Calculated properties

Calculations on YbAcON (space group Pca2_1, #29) with hybrid DFT (HSE06) yield a calculated least direct gap of 0.85 eV, a calculated band gap with spin-orbit coupling of 0.53 eV and a calculated least direct gap with spin-orbit coupling of 0.53 eV. With DFT (r2SCAN), we obtain for Cs3Ca2H7 (space group I4/mmm, #139) a hole mass (in the ab plane) of 1.1 m_e and a hole mass (along c) of 21 m_e. With r2SCAN+rVV10, we obtain for PdPtBi4 (space group P4/mmm, #123) a reflectance (450 nm) of 63 %, a reflectance (550 nm) of 55 %, a reflectance (633 nm) of 54 % and a reflectance (650 nm) of 55 %. Calculations on Ce2ScB6C3 (space group P6/mmm, #191) with DFT (r2SCAN) yield an absorption of a small sphere in water (400 to 700 nm) of 23 μm²/μm³ and an absorption of a small sphere in water (700 to 1350 nm) of 5.2 μm²/μm³.